- Zr4VC4 (zirconium vanadium carbide) [I4/m, tetragonal]: PET-OMat-S (machine-learned potential) volume 14 Å³ per atom
- In4SeS2 [R-3m, rhombohedral]: r²SCAN+rVV10 computed electronic band gap 0.0 eV
- SbAlO3 [R3m, rhombohedral]: HSE06 hybrid DFT volume 11 Å³ per atom
- C18H12P4 [P-1]: rev-vdW-DF2 hole effective mass (harmonic mean over directions) 1.811 mₑ
- intermetallic SrAgPb [P-62m, hexagonal]: HSE06 hybrid DFT formation enthalpy -0.4 eV/atom
- β′-RuTa, +1% biaxial strain in the (100) plane, other dimensions held: r2SCAN meta-GGA reflectance at 589 nm 49.55 %, n at 589 nm 4.013, imaginary part of the refractive index at 589 nm 2.586, n at 193 nm 1.344, imaginary part of the refractive index at 193 nm 3.213
- LaPt4Si (lanthanum platinum silicide) [Cmmm, orthorhombic]: DFT (PBEsol) (remark: doubtful) n at 193 nm 1.692
- intermetallic TaCo6Cu [P4/mmm, tetragonal], +1% uniaxial strain along [001]: DFT (PBEsol) volume 11 Å³ per atom
- BaCaAg2As2 (barium calcium silver arsenide) [P-3m1, trigonal], -1.5% uniaxial strain along [11-20]: BEEF-vdW energy relative to the unstrained structure 1.432 meV/atom, stress along the uniaxial loading direction (positive for tension) -1.179 GPa
- Cd2HgZnS4 (cadmium mercury zinc sulfide) [Pm, monoclinic], -3% biaxial strain in the (001) plane: r2SCAN meta-GGA me* 0.14 mₑ
- InGa2Sc3N6 (indium gallium scandium nitride) [Amm2, orthorhombic]: PET-OMat-S (machine-learned potential) (remark: without LO-TO splitting) highest phonon wavenumber at q = 0 (without LO–TO splitting) 686 cm⁻¹
- Mn2Ge [P63/mmc], +0.75% biaxial strain in the (0001) plane: MS2 N(E) within ~0.2 eV of EF 0.547 states/eV per atom, near-EF spin polarization -27.83 %, largest on-site spin moment 2.793 Bohr magnetons
- chalcopyrite cadmium germanium arsenide [I-42d, tetragonal], at 0.5 GPa: HSE12s computed electronic band gap 0.6 eV; vs experimental value: CdGeAs2 (I-42d) at ambient pressure: band gap = 0.53 eV
- CaZn2O3 (calcium zinc oxide) [I-4m2, tetragonal]: r2SCAN meta-GGA (remark: doubtful) hole effective mass (harmonic mean over directions) 2.014 mₑ
- ZrNbCrC [P-6m2]: DFT (PBEsol) net spin moment 0.1 μB per atom
- intermetallic ScNbMnFe [P-43m, cubic]: vdW-DF-cx (remark: doubtful: it includes the strain energy of another functional's geometry) formation enthalpy -0.1 eV/atom